formula & space group & system & method & remark & result & experimental value \\
\hline
D03-ordered triiron aluminide & - & (111)-oriented surface, terminated by half a plane of Fe, with Al beneath & DFT (r2SCAN) & - & work function 4.2 eV & - \\
Ag3BO3 & R-3c & B vacancy & r2SCAN with HSE06 band edges & - & (1−/2−) CTL above the VBM 1.89 eV; (1−/2−) CTL below the CBM 0.32 eV; (2−/3−) CTL above the VBM 2.07 eV; (2−/3−) CTL below the CBM 0.15 eV & - \\
InGaAsP & R3m & (11-20) surface, ending in InGaAsP over InGaAsP, from the bulk band edges & hybrid DFT (HSE06) & - & E_vac − E_CBM 4.3 eV & - \\
CaTa4O11 & P6322 & neutral Ta vacancy, site 6g at 0.64 0 0, Ta-rich & DFT (r2SCAN) & - & ΔEf without atomic relaxation 20.52 eV; change in total magnetization 1 Bohr magnetons & - \\
yttrium(III) oxide & - & V(Y)-mediated Mg(Y) diffusion, bixbyite, -4 charge state & DFT (r2SCAN) & The guest and the vacancy have formal charges of one sign, so they may repel, and be kept together only by the definition; this method missed its lab check & migration energy Em for 3D transport 2.31 eV & - \\
Zr5Ga & Cmmm & (001) surface, ending in 3 Zr over Zr2Ga and, on the other side, ending in Zr2Ga over 3 Zr & DFT (r2SCAN) & - & mean E_surf 1.63 J m-2; average tensile surface stress (τ11 + τ22)/2 2.5 N/m & - \\
tetragonal stannous oxide & P4/nmm & interstitial Zn (Zn(i)) diffusion, tetragonal, neutral & DFT (r2SCAN) & - & migration energy barrier Em parallel to the (0 0 1) plane 0.18 eV; upper limit on E_mig for 3D diffusion 1.08 eV & - \\
monoclinic NaCr3O8 & C2/m & (001)-oriented surface, terminated by half a plane of Na, with O beneath, from the bulk band edges & hybrid DFT (HSE06) & - & E_vac − E_CBM 3.7 eV & - \\
Si & - & Bi migration by the vacancy mechanism, diamond-cubic, on Si's site, paired with a vacancy of Si, charge -1, unpaired electrons: 2 & hybrid DFT (HSE06) & If the spin changes on the way, to 0 unpaired electrons, the barrier in r2SCAN could be as low as 1.65 eV; If the spin changes on the way, to 0 unpaired electrons, the barrier in HSE06 could be as low as 1.52 eV; this method missed its lab check & migration energy Em for 3D transport 1.90 eV & - \\
rhombohedral MgCdSeS & R3m & (10-14)-oriented surface, Cd-terminated, with Se beneath and, on the other side, Mg-terminated, with S beneath & r2SCAN+rVV10 & - & mean E_surf 0.78 J m-2; average tensile surface stress (τ11 + τ22)/2 0.7 N/m & - \\
SrV(AsO4)2 & C2/m & (101) surface, ending in O over O and 2 O & r2SCAN+U & - & outward shift δz of outer O atoms with respect to mid-slab -0.22 Å & - \\
tetragonal gadolinium vanadate & I4_1/amd & (101)-oriented surface, Gd-terminated, with 2 O beneath & DFT (r2SCAN) & - & outward shift δz of outer Gd atoms with respect to mid-slab -0.34 Å & - \\
cubic Pd2ZrSn & Fm-3m & (111)-oriented surface, Sn-terminated, with Pd beneath and, on the other side, Pd-terminated, with Zr beneath & DFT (r2SCAN) & - & mean E_surf 1.49 J m-2; average tensile surface stress (τ11 + τ22)/2 1.1 N/m & - \\
cubic lutetium(III) oxide & - & (110)-oriented surface, O-terminated, with LuO beneath, from the bulk band edges & hybrid DFT (HSE06) & - & E_vac − E_CBM 0.8 eV & Lu2O3 (Ia-3): electron affinity = 2 eV \\
tetragonal KRh2P2 & I4/mmm & (101)-oriented surface, terminated by half a plane of K, with Rh beneath & DFT (r2SCAN) & - & surface formation energy 1.0 J m-2 & - \\
orthorhombic silver copper sulfide & Pnma & (001)-oriented surface, Cu-terminated, with Ag beneath, from the bulk band edges & DFT (r2SCAN) & - & valence band maximum below the vacuum level 4.7 eV & - \\